Calculated properties

hybrid DFT (HSE06) run on zinc-blende GaAs, vacant Ga site, charge 0, spin 3/2, about C3v symmetry, nucleus: Ga with 4 As at 2.45 to 2.46 Å, 6.19 Å from the atom with the most spin, mean of 3 alike finished: spin density integrated over the atom's Voronoi cell = 0.010 electrons, site-projected net spin of s character (PAW sphere) = 0.001 electrons, local p-channel spin population (PAW-sphere projection) = 0.007 electrons, d-orbital spin population in the atom's PAW sphere = 0.001 electrons
ωB97X-D3(BJ) run on gaseous AlFI⁻, singlet, anion of: fluoroiodoaluminium finished: Al partial atomic charge (Hirshfeld) = -0.10 e, F partial atomic charge (Hirshfeld) = -0.39 e, I partial atomic charge (Hirshfeld) = -0.50 e
ωB97X-D3(BJ) run on gaseous YCl3(SMe2)⁺, doublet, cation of: trichloro(dimethyl sulfide)yttrium finished: zero-point vibrational energy = 2.195 eV
DFT (r2SCAN) run on amorphous indium gallium zinc oxide with an atomic ratio of In:Ga:Zn = 1:2:1, Ga atom (bonded to 4 O at 1.82 to 1.89 Å) (the higher in coupling of 2 such), quenched, defect-free, sample ID 2 (remark: such values missed their lab check; a learned potential made the glass) finished: ⁷¹Ga quadrupolar coupling constant C_Q = 19.9 MHz, EFG asymmetry parameter η = 0.45
transition-state theory on RPBE//r2SCAN+rVV10 run on otherwise clean Ge(001)-2×1 under −3.0% in-plane strain, reaction Cl* + H* → HCl(g) (recombinative desorption) at neighbouring atoms of two dimers in one row (Ge-Cl and Ge-H), surface supercell of 2.41 nm² (remark: r2SCAN+rVV10 missed its lab check on barriers; a state with two lone dangling bonds may have a lower, spin-polarized form; the products lie above the transition state) finished: log10 k (k in s⁻¹) at 300 °C = 3.6, log10 k (k in s⁻¹) at 400 °C = 5.0, log10 k (k in s⁻¹) at 500 °C = 6.0
r2SCAN+rVV10 run on (Er, Ta) co-doped rutile TiO2 with 1 Er and 1 Ta on Ti sites in 8 formula units, most stable ordering identified (Cm), optimized at zero stress (remark: not checked against measurements; 4f levels left out) finished: O character of the VBM = 0.98, proportion of the conduction band edge derived from titanium states = 0.92
DFT (PBEsol) run on AlN [P63mc], ordered alloy with P substituting for 1 of 8 N atoms, wurtzite, charge-neutral Al8N7P supercell, space group P3m1, (10-10)[-12-10] shear, other stress components relaxed (remark: not checked against measurements; earlier instabilities weren't tested) finished: theoretical strength in shear τth (first local maximum of the Cauchy stress) = 11.5 GPa, engineering shear strain γm corresponding to the stress maximum = 17.5 %, Δτ_ideal/τ_ideal(pure host) = -31.5 %
HSE06 on r2SCAN geometries run on amorphous InGaZnO4, Zn atom (bonded to 4 O at 1.90 to 2.02 Å), quenched, defect-free, sample ID 6 (remark: such values missed their lab check; a learned potential made the glass) finished: ⁶⁷Zn quadrupole coupling constant (C_Q) = 25.5 MHz